Simulation summary

Within optB86b-vdW, trigonal Sr<sub>3</sub>SSe<sub>2</sub> (space group P-3m1) is found to have a V/N of 29.2 A^3/atom.